Simulation summary

According to r2SCAN+rVV10, tetragonal InPd2BaSb (#129) has an enthalpy of formation of -0.74 eV atom⁻¹.
According to r2SCAN, EuAu (Pnma) has an enthalpy of formation of -0.87 eV atom⁻¹.